Calculated properties

- La2ZnRhO6 [P21/c], (010) surface, 5.7 Å film: HSE largest spin moment on one atom 0.571 μB
- Cd4MnS5 [No. 82]: r²SCAN+rVV10 largest spin moment on one atom 4.359 μB